Calculated properties

PBEsol run on Cs2RbZn12As9 (Cmmm) finished: density = 5.609 g/cm³, mean distance to the nearest neighbour = 2.651 Å, lattice constant a = 5.852 Å, lattice constant b = 17.55 Å, lattice constant c = 10.43 Å, mean distance from the Zn site to its 9 nearest neighbours = 2.798 Å
r²SCAN+rVV10 run on Ge4SeS3 (P1) finished: density = 3.982 g/cm³, mean distance to the nearest neighbour = 2.426 Å, lattice constant a = 7.028 Å, lattice constant b = 7.590 Å, lattice constant c = 7.593 Å
PBEsol run on Co3Ni5 (P4/mmm) finished: density = 9.415 g/cm³, mean distance to the nearest neighbour = 2.434 Å, lattice constant a = 2.436 Å, lattice constant c = 13.98 Å, mean distance from the Ni site to its 12 nearest neighbours = 2.451 Å
r2SCAN run on zinc-blende cobalt mononitride, -2% (110) biaxial strain finished: density = 6.529 g/cm³, mean distance to the nearest neighbour = 1.809 Å, shortest distance from N to its first shell of neighbours = 1.809 Å, longest distance from N to its first shell of neighbours = 1.833 Å, strain normal to the (110) plane = 2.822 %
r2SCAN run on WC-type vanadium monocarbide finished: density = 5.625 g/cm³, mean distance to the nearest neighbour = 2.112 Å, lattice constant a = 2.838 Å, lattice constant c = 2.664 Å, mean distance from the V site to its 6 nearest neighbours = 2.112 Å [measured: VC (face-centred cubic, Fm-3m): density = 5.77 g/cm³]
PBEsol run on CaOsF6 (R-3m) finished: density = 5.731 g/cm³, mean distance to the nearest neighbour = 2.017 Å, lattice constant a = 7.017 Å, lattice constant c = 7.019 Å, mean distance from the Ca site to its 12 nearest neighbours = 2.639 Å
PBEsol run on Ru2Co4Ag (R3m) finished: density = 10.55 g/cm³, mean distance to the nearest neighbour = 2.476 Å, lattice constant a = 2.597 Å, lattice constant c = 44.11 Å, mean distance from the Ag site to its 12 nearest neighbours = 2.702 Å
HSE06 run on Fr2NiH4 (I4/mmm) finished: density = 4.899 g/cm³, mean distance to the nearest neighbour = 2.007 Å, lattice constant a = 6.367 Å, lattice constant c = 8.507 Å, mean distance from the Ni site to its 4 nearest neighbours = 1.538 Å
r2SCAN run on Hg2BeTe3 (I4/mmm) finished: density = 8.522 g/cm³, mean distance to the nearest neighbour = 2.816 Å, lattice constant a = 4.188 Å, lattice constant c = 17.62 Å, mean distance from the Be site to its 6 nearest neighbours = 2.868 Å
r2SCAN run on Au3Sn (Pmmn) finished: density = 15.37 g/cm³, mean distance to the nearest neighbour = 2.901 Å, lattice constant a = 5.163 Å, lattice constant b = 5.894 Å, lattice constant c = 5.038 Å, mean distance from the Au site to its 12 nearest neighbours = 3.008 Å
r2SCAN run on PdCuSb4 (P4/mmm) finished: density = 7.645 g/cm³, mean distance to the nearest neighbour = 2.851 Å, lattice constant a = 4.671 Å, lattice constant c = 6.540 Å, mean distance from the Cu site to its 8 nearest neighbours = 2.852 Å
HSE06 run on Sc2TaNbN4O2 (Pm) finished: density = 6.241 g/cm³, mean distance to the nearest neighbour = 1.989 Å, lattice constant a = 5.703 Å, lattice constant b = 3.402 Å, lattice constant c = 6.215 Å, β of the conventional cell = 94.45 °
PBEsol run on Co2NiAgAl4 (Pmm2) finished: density = 6.507 g/cm³, mean distance to the nearest neighbour = 2.467 Å, lattice constant a = 2.876 Å, lattice constant b = 4.169 Å, lattice constant c = 8.350 Å, mean distance from the Ag site to its 14 nearest neighbours = 2.752 Å
r2SCAN run on Sc3RhGaAl2SnGe (Imm2) finished: density = 5.567 g/cm³, mean distance to the nearest neighbour = 2.660 Å, lattice constant a = 8.238 Å, lattice constant b = 11.71 Å, lattice constant c = 6.836 Å
r2SCAN run on CsGaCl3 (Pm-3m), starting from the P1 structure finished: density = 3.767 g/cm³, mean distance to the nearest neighbour = 2.786 Å, lattice constant a = 5.145 Å, shortest distance from Ga to another atom = 2.573 Å
r2SCAN run on FeZn6Ga6 (C2/m) finished: density = 7.184 g/cm³, mean distance to the nearest neighbour = 2.626 Å, lattice constant a = 10.31 Å, lattice constant b = 7.421 Å, lattice constant c = 7.072 Å, β of the conventional cell = 132.3 °
r2SCAN run on VAgCd2 (P4/mmm) finished: density = 8.503 g/cm³, mean distance to the nearest neighbour = 2.962 Å, lattice constant a = 4.274 Å, lattice constant c = 4.102 Å, mean distance from the Ag site to its 12 nearest neighbours = 2.982 Å
r2SCAN run on Pd5AuBi4 (Immm) finished: density = 12.18 g/cm³, mean distance to the nearest neighbour = 2.805 Å, lattice constant a = 3.906 Å, lattice constant b = 8.720 Å, lattice constant c = 12.53 Å, mean distance from the Bi site to its first shell of neighbours = 2.878 Å
HSE06 run on Mg2CdS2Te (Cmc21) finished: density = 3.681 g/cm³, mean distance to the nearest neighbour = 2.530 Å, lattice constant a = 12.78 Å, lattice constant b = 7.285 Å, lattice constant c = 6.835 Å, mean distance from the Cd site to its 4 nearest neighbours = 2.702 Å
PBEsol run on LiVOsSn (F-43m) finished: density = 10.45 g/cm³, mean distance to the nearest neighbour = 2.665 Å, lattice constant a = 6.154 Å, mean distance from the V site to its 8 nearest neighbours = 2.665 Å
r2SCAN run on Li2CdSiSe4 (I-42m) finished: density = 4.088 g/cm³, mean distance to the nearest neighbour = 2.392 Å, lattice constant a = 5.752 Å, lattice constant c = 11.55 Å, mean distance from the Li site to its 4 nearest neighbours = 2.522 Å
r2SCAN run on ScFeMo4 (C2/m) finished: density = 8.429 g/cm³, mean distance to the nearest neighbour = 2.656 Å, lattice constant a = 9.836 Å, lattice constant b = 3.195 Å, lattice constant c = 6.347 Å, β of the conventional cell = 106.8 °
r2SCAN run on Au5Zn4Sn (P4/mmm) finished: density = 13.41 g/cm³, mean distance to the nearest neighbour = 2.760 Å, lattice constant a = 3.187 Å, lattice constant c = 16.64 Å, mean distance from the Sn site to its 14 nearest neighbours = 3.236 Å
r2SCAN run on TaTiCu (P4/nmm) finished: density = 10.40 g/cm³, mean distance to the nearest neighbour = 2.714 Å, lattice constant a = 2.828 Å, lattice constant c = 11.68 Å, mean distance from the Ta site to its 13 nearest neighbours = 2.940 Å